{"formula": "C14H15NO2", "sg": "Aea2, no. 41", "xc": "r²SCAN+rVV10", "electron DOS effective mass [mₑ]": 2.6, "conduction band effective density of states Nc at 300 K [cm^-3]": 1e+20, "energy offset of the second conduction band from the first [eV]": 0.49, "mdh* [mₑ]": 22, "Nv at 300 K [cm^-3]": 2.5e+21, "energy spacing of the two uppermost valence bands [eV]": 0.00}
{"formula": "KFe(CO)3(CN)3", "sg": "R-3, no. 148", "xc": "r²SCAN+rVV10", "electron DOS effective mass [mₑ]": 20, "conduction band effective density of states Nc at 300 K [cm^-3]": 2.3e+21, "energy offset of the second conduction band from the first [eV]": 0.00, "hole effective mass [mₑ]": 25, "mdh* [mₑ]": 21, "Nv at 300 K [cm^-3]": 2.5e+21}
{"formula": "C32H22O2", "sg": "P-1, no. 2", "xc": "r²SCAN+rVV10", "electron DOS effective mass [mₑ]": 2.5, "conduction band effective density of states Nc at 300 K [cm^-3]": 9.8e+19, "energy offset of the second conduction band from the first [eV]": 0.03, "hole effective mass [mₑ]": 11, "mdh* [mₑ]": 6.5, "Nv at 300 K [cm^-3]": 4.1e+20}
{"formula": "Na2MgCrF7 weberite", "xc": "r²SCAN+U", "electron DOS effective mass [mₑ]": 8.7, "conduction band effective density of states Nc at 300 K [cm^-3]": 6.5e+20, "ΔE to next CB (same spin) [eV]": 0.00, "separation between the spin-up and spin-down conduction band minima [eV]": 0.79, "hole effective mass [mₑ]": 14, "mdh* [mₑ]": 12}
{"formula": "Li2PbZrF8", "sg": "I-4, no. 82", "xc": "DFT (r2SCAN)", "electron DOS effective mass [mₑ]": 21, "conduction band effective density of states Nc at 300 K [cm^-3]": 2.4e+21, "energy offset of the second conduction band from the first [eV]": 0.51, "hole effective mass [mₑ]": 8.1, "mdh* [mₑ]": 9.7, "Nv at 300 K [cm^-3]": 7.6e+20}
{"formula": "K2Cr2USe6", "sg": "C2/m, no. 12", "xc": "r²SCAN+rVV10", "electron DOS effective mass [mₑ]": 1.4, "conduction band effective density of states Nc at 300 K [cm^-3]": 4.3e+19, "ΔE to next CB (same spin) [eV]": 0.44, "separation between the spin-up and spin-down conduction band minima [eV]": 1.11, "hole effective mass [mₑ]": 5.5, "mdh* [mₑ]": 5.5}
{"formula": "Ba2TaN3", "sg": "C2/c, no. 15", "xc": "DFT (r2SCAN)", "electron DOS effective mass [mₑ]": 1.3, "conduction band effective density of states Nc at 300 K [cm^-3]": 3.9e+19, "energy offset of the second conduction band from the first [eV]": 0.13, "hole effective mass [mₑ]": 3.3, "mdh* [mₑ]": 5.0, "Nv at 300 K [cm^-3]": 2.8e+20}
{"formula": "K2PbHfTe4", "sg": "P2/m, no. 10", "xc": "r²SCAN+rVV10", "electron DOS effective mass [mₑ]": 1.7, "conduction band effective density of states Nc at 300 K [cm^-3]": 5.7e+19, "energy offset of the second conduction band from the first [eV]": 1.02, "hole effective mass [mₑ]": 0.46, "mdh* [mₑ]": 0.58, "Nv at 300 K [cm^-3]": 1.1e+19}
{"formula": "C16H14BaO8", "sg": "C2/c, no. 15", "xc": "r²SCAN+rVV10", "electron DOS effective mass [mₑ]": 10, "conduction band effective density of states Nc at 300 K [cm^-3]": 8.5e+20, "energy offset of the second conduction band from the first [eV]": 0.00, "hole effective mass [mₑ]": 16, "mdh* [mₑ]": 16, "Nv at 300 K [cm^-3]": 1.6e+21}
{"formula": "Rb3Lu(BO3)2", "sg": "P-3m1, no. 164", "xc": "DFT (r2SCAN)", "electron DOS effective mass [mₑ]": 0.56, "conduction band effective density of states Nc at 300 K [cm^-3]": 1e+19, "energy offset of the second conduction band from the first [eV]": 2.27, "hole effective mass [mₑ]": 2.5, "mdh* [mₑ]": 4.2, "Nv at 300 K [cm^-3]": 2.1e+20}
{"formula": "CuFeF6", "sg": "Fm-3m, no. 225", "xc": "r²SCAN+U", "electron DOS effective mass [mₑ]": 2.3, "conduction band effective density of states Nc at 300 K [cm^-3]": 8.5e+19, "ΔE to next CB (same spin) [eV]": 1.05, "separation between the spin-up and spin-down conduction band minima [eV]": 2.44, "hole effective mass [mₑ]": 0.81, "mdh* [mₑ]": 5.0}
{"formula": "NaAg(CO3)2", "sg": "R-3", "xc": "DFT (r2SCAN)", "electron DOS effective mass [mₑ]": 12, "conduction band effective density of states Nc at 300 K [cm^-3]": 1e+21, "ΔE to next CB (same spin) [eV]": 0.00, "separation between the spin-up and spin-down conduction band minima [eV]": 4.90, "hole effective mass [mₑ]": 4.2, "mdh* [mₑ]": 9.6}